Calculated properties

PBE predicts that FePdB2 (I-4m2) has an E_f of -0.1 eV per atom.
PBE gives Pb2ZrNbO6 (P4/mmm) an average volume per atom of 14 Å³ per atom.
PW91 predicts that NbMo3Se8 (Pmm2) has a DOS near E_F (about ±0.4 eV) of 0.273 states/eV per atom.
vdW-DF-C09 gives CaCdZn2O4 (Amm2) ((010) in-plane biaxial strain of +3%) an average volume per atom of 15 Å³ per atom.
r²SCAN gives Ti2YScO6 (P3m1) a computed VBM–CBM gap of 0.0 eV.
PBEsol gives an ultrathin sheet of tantalum disulfide (-1.6% equibiaxial in-plane strain) (remark: without LO-TO splitting) a top zone-centre optical mode of 398 1/cm.
PBEsol gives an ultrathin sheet of SnSeTe (using the MoSeTe cell parameters) (remark: doubtful) a DOS near E_F (about ±0.2 eV) of 0.492 states/eV per atom.
MACE-MPA-0+D3(BJ) (machine-learned potential) predicts that cuprite-type silver(I) oxide (+1.6% biaxial strain in (001), no Poisson relaxation) has a lowest zone-center optical phonon frequency (negative if imaginary) of 26.74 1/cm.